Calculated properties

[DFT-r2SCAN] monoclinic Ca₂La₄CoNi₃ (Cm): shortest bond length from Ca to its first coordination sphere = 3.351 Å, distance from calcium to the furthest atom in its first coordination sphere = 3.484 Å
[DFT-r2SCAN] monoclinic ordered Sr₀.₅Ca₀.₅N₂ (C2): shortest bond length from Ca to its first coordination sphere = 2.311 Å, distance from calcium to the furthest atom in its first coordination sphere = 2.783 Å
[DFT-r2SCAN] monoclinic CaMgAsO₄F (C2/c): shortest bond length from Ca to its first coordination sphere = 2.240 Å, distance from calcium to the furthest atom in its first coordination sphere = 2.634 Å